DFT results

EtSH adsorbed on fluorinated α-Al2O3(0001), with 15.3 bridging F per nm², adsorbed as the whole molecule, 0.73 per square nanometre by RPA+rSE@PBEsol//r²SCAN+rVV10 (remark: not checked against measurements) → ΔE_ads (negative means binding) -0.24 eV
acetic acid adsorbed on Si(111), with one Cl on each top Si atom, adsorbed as the whole molecule, 0.87 per square nanometre by HSE06-D3//r²SCAN+rVV10 (remark: not checked against measurements) → ΔE_ads (negative means binding) -0.24 eV
Ga(acac)3 adsorbed on α-cristobalite SiO2(101) with 4.9 single silanols per nm², adsorbed as the whole molecule, 0.61 per square nanometre by rev-vdW-DF2//r²SCAN+rVV10 (remark: the same calculation in r2SCAN+rVV10 missed its lab check) → ΔE_ads (negative means binding) -1.25 eV
GaCl3 adsorbate on TiN(111) capped with a saturated NH layer in place of the next N layer, adsorbed as the whole molecule, 1.08 per square nanometre by r²SCAN+rVV10 (remark: not checked against measurements; an idealized termination; counts from the monomer, though the vapour can be largely dimers) → ΔE_ads (negative means binding) -1.80 eV
PF3* on Al/Co-terminated CoAl(110) by r²SCAN+rVV10//rev-vdW-DF2 (remark: the same calculation in rev-vdW-DF2 missed its lab check; the slab's lower magnetic state isn't used) → binding energy to the surface (negative if bound) -2.37 eV, E_form (ref. HF(g), PH3(g), H2(g)) -3.77 eV
W(NtBu)2(NMe2)2 adsorbed on chlorinated monoclinic HfO2(-111), with 2.3 terminal Cl and 6.9 bridging Cl per nm², adsorbed as the whole molecule, 0.57 per square nanometre by RPBE-D3//r²SCAN+rVV10 (remark: not checked against measurements) → ΔE_ads (negative means binding) -0.84 eV
atomic Br adsorbed on Si-terminated ZrSi2(021) (axes c < a < b) by optB88-vdW//rev-vdW-DF2 (remark: the same calculation in rev-vdW-DF2 missed its lab check) → binding energy to the surface (negative if bound) -3.44 eV, formation energy relative to HBr(g) and H2(g) -1.82 eV
NH3/Mo(110), clean surface, adsorbed as the whole molecule, 0.89 per square nanometre by RPBE (remark: the same calculation in r2SCAN+rVV10 missed its lab check) → ΔE_ads (negative means binding) -0.68 eV